{"formula": "BiSnSe", "sg": "P3m1", "xc": "r2SCAN+rVV10", "number of electrons in occupied 5p states per Sn atom": 1.9, "number of electrons in occupied 4p states per Se atom": 4.5, "normalized first moment of the occupied Se 4p projected density of states about the VBM [eV]": -3.35}
{"formula": "MnPd3Au2", "sg": "Cmmm", "xc": "r2SCAN", "magnetisation μ_0M [T]": 0.60, "spin polarization at E_F [%]": -10}
{"formula": "C5H10CuO6", "sg": "P21", "xc": "r2SCAN+rVV10", "effective mass of holes in the a direction [m_0]": 1.6, "hole effective mass along the b axis [m_0]": 47}
{"formula": "Ac2TeS2", "sg": "P-3m1", "xc": "r2SCAN+rVV10", "basal-plane hole effective mass [m_0]": 1.0, "hole effective mass along the c axis [m_0]": 0.54}